elementary step HCOOH* → HCOO* + H* on the Ru(10$\bar{1}$5) surface precovered by 2.4 Me-amd nm⁻², 1.69 nm² cell, Me-amd: N,N'-dimethylacetamidinate by r2SCAN+rVV10//rev-vdW-DF2 (remark: the same calculation in rev-vdW-DF2 missed its lab check on clean surfaces' barriers; any barrier to entering the layer is left out) => transition-state energy relative to the gas-phase reactant -0.70 eV
Mo(CH$_2$CHCH$_2$)$_4$* → Mo(CH$_2$CHCH$_2$)$_3$* + CH$_2$CHCH$_2$* on NH-precovered Mo(110) (9.1 NH/nm²), cell cross-section 1.75 nm^2 by RPBE//rev-vdW-DF2 (remark: the layer has a lower arrangement that the search missed; any barrier to entering the layer is left out) => transition-state energy relative to the gas-phase reactant 1.99 eV